bare Co(0001) surface, surface Co atom (bonded to 9 Co, and to Ge of the adsorbate; level with the adsorbate-free surface's top heavy atom) beside the adsorbed product of the step GeH4 → GeH3* + H*, adsorption density 1.19 nm⁻²; PBEsol ΔSCF on r²SCAN+rVV10 geometries (remark: its lab check passed, but had no case like this; its calibration, in a metal, may not carry over; the product may have lower forms; about the mean of a spin-split line); core-level Co 2p3/2 binding energy (from the Fermi level, calibrated to one measured line) 778.18 eV